{"compound": "Ga2 Ir1 Ru1", "space_group": "Fm3̄m", "method": "PET-OMAD-S (machine-learned potential)", "longitudinal speed of sound in a polycrystal [km/s]": 5.052, "transverse speed of sound in a polycrystal [km/s]": 2.643, "elastic Debye temperature [K]": 369.7}
{"compound": "N1 Nb1 V1", "space_group": "P4/nmm", "method": "LDA (VWN)+SOC", "density of states within about 0.2 eV of the Fermi level [states/eV per atom]": 0.508}
{"compound": "Ge2 Hf1 O8 Sn1", "space_group": "C2/m", "method": "DFT-PBEsol", "energy of formation [eV per atom]": -2.1}
{"compound": "ZrIr2Ga", "space_group": "P4/mmm", "method": "LAK", "energy of formation [eV per atom]": -0.8}
{"compound": "C3 In1 Lu1 N6", "space_group": "R3", "method": "DFT-HSE06", "longitudinal speed of sound in a polycrystal [km/s]": 4.816, "transverse speed of sound in a polycrystal [km/s]": 2.534, "elastic Debye temperature [K]": 343.6}
{"compound": "ordered Sn₀.₄Ge₀.₆", "space_group": "C2/m", "method": "SevenNet-0 (machine-learned potential)", "volume [Å³ per atom]": 29}
{"compound": "Cu1 Pt1 Rh1 Ta1", "space_group": "F4̄3m", "method": "HISS", "remark": "without LO-TO splitting", "top optical phonon [cm⁻¹]": 201}
{"compound": "Al2 In3 P1 Sb4", "space_group": "R3m", "method": "PET-OMat-S (machine-learned potential)", "remark": "without LO-TO splitting", "top optical phonon [cm⁻¹]": 402}
{"compound": "Nb1 Ni2", "space_group": "Fd3̄m", "method": "PET-OMat-S (machine-learned potential)", "remark": "without LO-TO splitting", "top optical phonon [cm⁻¹]": 378}
{"compound": "Hf1 N4 V1 Zr2", "space_group": "Pmmm", "method": "DFT-r2SCAN", "energy of formation [eV per atom]": -1.8}
{"compound": "Ca2 Si3", "space_group": "Immm", "method": "DFT-r2SCAN", "energy of formation [eV per atom]": -0.4}
{"compound": "MnP-type PdSi", "system": "biaxially strained by -3% in the (001) plane", "method": "PET-OMAD-S (machine-learned potential)", "remark": "without LO-TO splitting", "top optical phonon [cm⁻¹]": 387}